DFT results

hexagonal BN, H interstitial, C_3v configuration in the +1 charge state, lattice constants fixed at measured values / DFT-PBEsol / H-N bond distance at the defect site 1.058 angstrom / H···N distance from the defect H atom to the nearest acceptor it points toward 2.462 angstrom
wurtzite GaN, Ga monovacancy neighboring the H interstitial, -1 charge state, slightly distorted from Cs to C1 symmetry / HSE06 at r2SCAN's lattice / H-N bond distance at the defect site 1.028 angstrom / H···N distance from the defect H atom to the nearest acceptor it points toward 2.53 angstrom
2H-AlN, H interstitial, C3v-symmetric defect, net charge +1 / DFT-r2SCAN / H-N bond distance at the defect site 1.011 angstrom / H···N distance from the defect H atom to the nearest acceptor it points toward 2.557 angstrom / total spin moment m_spin 0 μ_B